{"compound": "HfVS4", "system": "sheet", "method": "PBE", "magnetic moment per atom [μ_B/atom]": 0.17}